Ti2Fe4AlSiH (space group Pmmm) / DFT-PBEsol / B<sub>0</sub> 225 GPa
Ga<sub>12</sub>Al<sub>11</sub>ReN<sub>24</sub> (space group R3) / DFT-r2SCAN / B<sub>0</sub> 201 GPa
CsK<sub>5</sub>Mg<sub>6</sub>F<sub>18</sub> (space group Cmcm) / r2SCAN+rVV10 / B<sub>0</sub> 72 GPa
ThZrBi (space group I4/mmm) / DFT-PBEsol / B<sub>0</sub> 95 GPa
L21 Ru<sub>2</sub>FeSn / DFT-r2SCAN / B<sub>0</sub> 219 GPa
Hf2ReIr (space group P4/mmm) / DFT-r2SCAN / B<sub>0</sub> 225 GPa
MgCd<sub>2</sub>O<sub>3</sub> (space group P-3m1) / DFT-r2SCAN / B<sub>0</sub> 152 GPa
CuIn<sub>3</sub>Se<sub>5</sub> (space group P2<sub>1</sub>) / r2SCAN+rVV10 / B<sub>0</sub> 37 GPa